Calculated properties

We ran RPBE on r2SCAN geometries on the recoil ejection of OH from the surface of rearranged form of amorphous InGaZnO4 with OH (kick along the outward normal to the group OH as a whole, which has 1 O-Ga bond to the surface and whose O lies 1.33 Å below the highest atom, 1.16 nm² cell at 0 K) (remark: not checked against measurements; a learned potential made the glass) and found that its frozen-atom removal energy (to take neutral OH far away with every atom frozen) is 4.21 eV.

We ran HSE06 on r2SCAN geometries on the recoil ejection of Cl from the surface of initially bare Si(100), with buckled dimers (p(2×2)), then modified (added HCl: 0.8 per nm²) (kick along the outward normal to the Cl atom, which has 1 Cl-Si bond to the surface and is outermost, 1.18 nm² cell at 0 K) (remark: the same calculation in r2SCAN missed its lab check on differences between elements' cohesive energies) and found that its frozen-atom removal energy (to take neutral Cl far away with every atom frozen) is 4.13 eV.

We ran r2SCAN on the recoil ejection of F from the surface of rearranged form of amorphous SiO2 with F (outermost F coordinated to 1 Si of the surface, kicked straight out along the normal, lateral cell area 1.45 nm², 0 K) (remark: not checked against measurements; a learned potential made the glass) and found that its frozen-atom removal energy (to take neutral F far away with every atom frozen) is 7.08 eV.

We ran PBEsol on r2SCAN geometries on the recoil ejection of Cu from the surface of bare Cu(111) slab (kick along the outward normal to the Cu atom, which has 9 Cu-Cu bonds to the surface and is outermost, 0.66 nm² cell at 0 K) (remark: the same calculation in r2SCAN missed its lab check on differences between elements' cohesive energies) and found that its frozen-atom removal energy (to take neutral Cu far away with every atom frozen) is 4.92 eV.

When the recoil ejection of Cl from the surface of initially bare TiN(100), then modified (N replaced by 3 Cl: 1.4 per nm²) (outermost Cl coordinated to 1 Ti of the surface, kicked straight out along the normal, lateral cell area 0.71 nm², 0 K) is calculated with r2SCAN (remark: not checked against measurements), the frozen-atom removal energy (to take neutral Cl far away with every atom frozen) is 4.28 eV.

We ran HSE06 on r2SCAN geometries on the recoil ejection of NH2 from the surface of aminated monoclinic HfO2(001), with 3.8 bridging NH2 and 3.8 bridging OH per nm² (whole NH2 group kicked along the outward surface normal, 2 N–Hf bonds to the surface, group's N atom 0.82 Å below the topmost atom, 1.06 nm² cell, 0 K) (remark: not checked against measurements) and found that its frozen-atom removal energy (to take neutral NH2 far away with every atom frozen) is 4.97 eV.

We ran RPBE on r2SCAN geometries on the recoil ejection of Ge from the surface of clean Si0.5Ge0.5(100) p(2x2) slab with tilted dimers (kick along the outward normal to the Ge atom, which has 1 Ge-Ge and 2 Ge-Si bonds to the surface and lies 0.01 Å below the highest atom, 1.22 nm² cell at 0 K) (remark: not checked against measurements) and found that its frozen-atom removal energy (to take neutral Ge far away with every atom frozen) is 4.95 eV.

When the recoil ejection of F from the surface of fluorinated MgO(111), with 13.1 bridging F per nm² (topmost F, bonded to 3 Mg atoms of the slab, initial velocity along the outward normal, 0.91 nm² supercell, T = 0 K) is calculated with HSE06 on r2SCAN geometries (remark: not checked against measurements), the frozen-atom removal energy (to take neutral F far away with every atom frozen) is 7.69 eV.

We ran HSE06 on r2SCAN geometries on the recoil ejection of NH2 from the surface of β-Si3N4(10-10) with NH2 and NH coverages of 4.5 and 4.5 nm⁻² (recoil group: whole NH2, direction: outward normal, surface attachment: 1 N-Si bond, depth of group's N below highest atom: 0.52 Å, cell: 1.32 nm², temperature: 0 K) (remark: not checked against measurements) and found that its frozen-atom removal energy (to take neutral NH2 far away with every atom frozen) is 4.74 eV.

When the recoil ejection of CH from the surface of 4H-SiC(000-1), with one H on each top C atom (whole CH group kicked along the outward surface normal, 3 C–Si bonds to the surface, group's C atom 1.10 Å below the topmost atom, 0.98 nm² cell, 0 K) is calculated with PBEsol on r2SCAN geometries (remark: not checked against measurements), the frozen-atom removal energy (to take neutral CH far away with every atom frozen) is 10.60 eV.